1. decomposition of adsorbed CHNH$_{2}$ to adsorbed NH$_{2}$ and adsorbed CH on the Ru(10-11) surface: r2SCAN+rVV10//rev-vdW-DF2 (remark: not checked against measurements) reaction energy for separately adsorbed reactants and products -1.41 eV